Calculated properties

Crystal  Space group  System  Functional  Remark  Result
CH3NC(CH2)N/RuAl(100) (Al-terminated)  -  -  rev-vdW-DF2  -  shortest C–Al bond length between adsorbate and surface 2.16 Å; shortest N–Al bond length between adsorbate and surface 1.93 Å; C-C bond length of the adsorbed species 1.44 Å; longest C-N bond length in the adsorbate 1.46 Å
reaction Sc(SiH3)3(g) + e⁻ → Sc(SiH3)2(g) + SiH3⁺(g) + 2e⁻  -  -  CCSD(T)//ωB97X-D3(BJ)  not checked against measurements  minimum energy thermochemically required for the reaction at 0 K 10.50 eV
monoclinic HfO2  -  Ti atom occupying a Hf lattice site, spin state with total moment 1 μB for defect charge -1 and 2 μB for defect charge -2  r2SCAN + one-dimensional multiphonon theory with HSE06 coupling  such values missed their lab check badly, and real capture can be far faster  direct MPE electron capture cross section at 300 K (initial charge -1) 4.6e-18 cm²
water attack facilitated by H3PO4(aq) on the SiN_x model cluster Si(NH2)2F-N(SiH3)2 with rupture of the Si–N bond  -  plus 3 explicit H2O, etchant conc. 1 M, proceeding associatively  ωB97M-V/C-PCM//B3LYP-D4  this method missed its lab check  free energy of the pre-reaction complex with respect to the isolated reactants at 25 °C 35.7 kJ/mol; activation free energy from the separated reactants to the first transition state (Si–O bond formation) at 25 °C 33.3 kJ/mol; Gibbs free energy of the first intermediate (adduct) relative to the separated reactants at 25 °C 14.9 kJ/mol; free energy of intermediate 2 (an adduct) with respect to the isolated reactants at 25 °C -8.5 kJ/mol; TS3 free energy referenced to the free reactants (H transfer, 25 °C) -1.7 kJ/mol; relative free energy ΔG of the adduct INT3 at 25 °C with the separated reactants as reference -34.3 kJ/mol
OH-terminated amorphous SiO2 (4.1 OH nm⁻²)  -  reaction Ru(chd)(CO)3 → Ru(chd)(CO)2* + CO (Ru(chd)(CO)3 = tricarbonyl(1,3-cyclohexadiene)ruthenium) at a full inhibitor layer of (dimethylamino)trimethylsilane (bound by SiMe3(NMe2) + H* → SiC3H9* + C2H7N; 2.8 per nm²), 1.45 nm² surface unit cell, gas-phase pressure of 10 Pa  transition-state theory on r2SCAN+rVV10  not checked against measurements; from a constrained structure, not a true saddle; one patch of a glass that a learned potential made; the slab has a lower form; with estimated vibrations  Arrhenius activation energy of the surface reaction starting from the adsorbed state at 250 °C 2.16 eV; log10 of the prefactor of the reaction from the adsorbed state in s⁻¹ at 250 °C 13.9; lg(k/s⁻¹) for the reaction starting from the adsorbed state, 250 °C -6.9; lg of the reactive collision probability at the surface at 250 °C -20.7
amorphous In-Ga oxide (In:Ga = 3:1)  -  In atom (bonded to 6 O at 2.13 to 2.45 Å), defect-free, quenched sample 2  HSE06 on r2SCAN geometries  such values missed their lab check, which had only other elements; a learned potential made the glass  indium-115 quadrupolar coupling C_Q -111 MHz
gaseous Hf(SMe)4  -  -  PBE0-D3(BJ)  -  d_Hf-S (central atom-ligand bond) 2.400 Å; intrinsic atomic orbital charge on the central Hf 0.96 e; Bader charge of the central Hf atom 2.18 e
single Hf adatom on a free-standing pristine 1H-TaS2 monolayer  -  as adsorbed, periodic sheet model with 48 atoms  rev-vdW-DF2  -  work function of the atom-bearing side 5.04 eV
Al1 Ni1  Pm-3m  freestanding (111) thin film (t = 1.07 nm), 13 atomic layers, Al-terminated on both sides, ordered O adlayer of 7.1 atoms/nm² on the top surface, T = 300 K, transport along [1-21]  RPBE on rescaled r2SCAN geometries  not checked against measurements  ballistic conductance per unit width 6.78 G₀/nm; area-normalized ballistic conductance 0.480 ×10¹⁵ S/m²; ballistic conductance per unit area relative to bulk 0.473; electrical conductivity normalized to the bulk value for the same constant relaxation time 0.389; ballistic conductance relative to the clean film along the same crystal direction 0.685
Ir(cyclo[C(CHCH3)CHCHCHCH])(chd)* dissociation on Ir(211) (forming Ir(chd)* + cyclo[C(CHCH3)CHCHCHCH]*)  -  chd: 1,3-cyclohexadiene  optB88-vdW//rev-vdW-DF2  the same calculation in rev-vdW-DF2 missed its lab check; an earlier saddle may be higher; no saddle, and the path may rise further  maximum energy along the proposed reaction path, relative to the adsorbed reactant 0.30 eV
acac* + HCOOH* → Hacac* + HCOO* on Cu(111)  -  Hacac: acetylacetone (enol), acac: acetylacetonate  harmonic transition-state theory on r2SCAN+rVV10//rev-vdW-DF2  the same calculation in rev-vdW-DF2 missed its lab check on barriers; no saddle, as the path falls straight to the products  lg(kf/s⁻¹) at 200 °C, site-normalised, unit coverages 13.0; lg(kf/s⁻¹) at 300 °C, site-normalised, unit coverages 12.9; lg(kf/s⁻¹) at 400 °C, site-normalised, unit coverages 12.7; log10 kb (s⁻¹ per site, unit coverages) at 300 °C 10.1
a-InGaZnO4 cooled at a rate of 3 × 10¹² K/s  -  O atom (bonded to 1 In and 3 Zn; 3.75 Å from the defect) at an O vacancy holding two H (charge 0; as two H on metals; the missing O was bonded to 3 In and 1 Zn; nearest metals Zn at 1.9 Å, In at 2.2 Å, In at 2.2 Å, In at 2.3 Å and Ga at 3.1 Å)  HSE06 on r2SCAN geometries  such values missed their lab check; a learned potential made the glass  ¹⁷O NMR quadrupolar coupling parameter C_Q -2.32 MHz
elementary step TaI5(ads) + Al(ads) → TaI4(ads) + AlI(ads) on the Al-terminated (110) surface of Al3Ta  -  -  harmonic transition-state theory on optB88-vdW//rev-vdW-DF2  the same calculation in rev-vdW-DF2 missed its lab check on barriers; the surface itself rearranges; close to its periodic image, so may depend on the cell's size  log10 kb (s⁻¹ per site, unit coverages) at 300 °C 3.2
β-Si3N4(0001) with 6.0 NH2 and 6.0 NH per nm²  -  N atom (in C5H15N2Si; bonded to 2 C and Si; one of 2 alike) of the adsorbed product of the step N-H* + SiMe2(NMe2)2 → N-SiMe(NMe2)2* + CH4, coverage 0.67 per nm²  r2SCAN ΔSCF on r2SCAN+rVV10 geometries  not checked against measurements; the product may have lower forms  N 1s BE shift referenced to N attached to 2 C and one Si in BDMADMS vapor -1.16 eV; initial-state contribution to the N 1s core-level shift relative to N bonded to 2 C and Si in gas-phase SiMe2(NMe2)2 -0.31 eV; N 1s final-state shift referenced to N bonded to 2 C and Si in the free Me2Si(NMe2)2 molecule -0.85 eV
pair of neutral Zr and Bi atoms in vacuum  -  most stable electronic state found, E = 0 for the dissociated atoms  scalar-relativistic PBE0  not checked against measurements  pair potential V(r) at r = 0.35 Å 11112.1 eV; pair potential V(r) at r = 0.4 Å 7650.9 eV; pair potential V(r) at r = 0.45 Å 5359.1 eV; pair potential V(r) at r = 0.5 Å 3846.0 eV; pair potential V(r) at r = 0.6 Å 2131.4 eV; pair potential V(r) at r = 0.7 Å 1255.0 eV
near-surface diffusion of O deeper into Al/Sc-terminated Al3Sc(111)  -  adsorbed oxygen at 10.3 atoms per nm² (9 per cell), only the most loosely bound atom below the surface, moving from its most favorable site at most 2.15 Å deep to the most favorable one between 2.15 and 4.3 Å deep  RPBE + harmonic transition-state theory on rescaled rev-vdW-DF2 geometries and vibrations  not checked against measurements; the layer reconstructs the surface, and other reconstructions may be lower  log₁₀ k (T = 200 °C, k in s⁻¹) -6.2; log₁₀ k (T = 300 °C, k in s⁻¹) -2.8; log₁₀ k (T = 400 °C, k in s⁻¹) -0.4